{"compound": "alpha-quartz silica", "system": "B_Si-B_Si pair, charge -1, spin 1/2, about C1 symmetry, nucleus: O with 1 B at 1.43 Å and 1 Si at 1.59 Å, 2.4 Å from the atom with the most spin", "method": "hybrid DFT (HSE06)", "isotropic ¹⁷O HFCC [MHz]": -4.31, "anisotropic ¹⁷O hyperfine coupling constant b (A∥ = a + 2b) [MHz]": -5.87, "¹⁷O NQCC [MHz]": -6.43, "asymmetry of the EFG tensor": 0.21, "atomic spin population (Voronoi partitioning) [electrons]": 0.030, "s-orbital spin population in the atom's PAW sphere [electrons]": 0.001}